Formula & Space group & Functional & Remark & Top optical phonon [cm-1] \\
\hline
monoclinic Hf5 S8 Se2 & C2/m & rVV10 & without LO-TO splitting & 316 \\
hexagonal Al3 Cu3 Ni2 & P-62m & MACE-MPA-0 (machine-learned potential) & without LO-TO splitting & 348 \\
tetragonal Cu1 Ga1 Pd1 & I4mm & PBEsol & without LO-TO splitting & 201 \\
orthorhombic Ag2 Au1 Pt1 & Pmm2 & EAM (force field) & without LO-TO splitting & 174 \\
orthorhombic Hf3 Mn1 Zr2 & Cmmm & MACE-MPA-0 (machine-learned potential) & without LO-TO splitting & 196 \\
trigonal C2 S2 Y1 Zr3 & P3m1 & PBEsol & without LO-TO splitting & 552 \\
tetragonal Ga1 Pd4 Y5 & P4/mmm & PET-OMat-S (machine-learned potential) & without LO-TO splitting & 175 \\
rhombohedral Ga1 In3 P1 Sb3 & R3m & MACE-MPA-0 (machine-learned potential) & without LO-TO splitting & 289 \\
orthorhombic Rh5 Sn1 & Cmmm & SevenNet-l3i5 (machine-learned potential) & without LO-TO splitting & 187 \\
tetragonal Co3 Ti4 W1 & P4/mmm & EAM (force field) & without LO-TO splitting & 267 \\
monoclinic Ag1 Ba1 In1 P2 & C2/m & PET-OMat-S (machine-learned potential) & without LO-TO splitting & 299 \\
monoclinic Pb1 Sn5 Te6 & C2/m & PBEsol & without LO-TO splitting & 119 \\
Pt3Ni2Au & P4/mmm & MACE-MPA-0 (machine-learned potential) & without LO-TO splitting & 229 \\
tetragonal Se1 Ti3 & I-4 & PBEsol & without LO-TO splitting & 309 \\
In5N2PAs2 & Imm2 & PBEsol & without LO-TO splitting & 483 \\
orthorhombic Al2 Cu1 Ni2 Ti1 & Amm2 & PBEsol & without LO-TO splitting & 316 \\